Calculations on GeSiO4 (Cmmm) (on the lattice of SnSiO4) with DFT (PBEsol) yield a computed smallest direct gap of 1.126 eV.